Computed values

[isotropic Eliashberg theory in r2SCAN] T1-Mo5Si3: superconducting temperature by isotropic Eliashberg theory in r2SCAN, with any correction for spin-orbit coupling = 1.3 K
[isotropic Eliashberg theory in r2SCAN] Cu7Ag intermetallic (space group Pmmm, orthorhombic): superconducting temperature by isotropic Eliashberg theory in r2SCAN, with any correction for spin-orbit coupling = 0.0 K
[isotropic Eliashberg theory in r2SCAN] Ba2CdGa7 intermetallic (space group P-4m2, tetragonal): superconducting temperature by isotropic Eliashberg theory in r2SCAN, with any correction for spin-orbit coupling = 0.1 K
[isotropic Eliashberg theory in r2SCAN] DyNiGa4 intermetallic (space group Cmcm, orthorhombic): superconducting temperature by isotropic Eliashberg theory in r2SCAN, with any correction for spin-orbit coupling = 0.4 K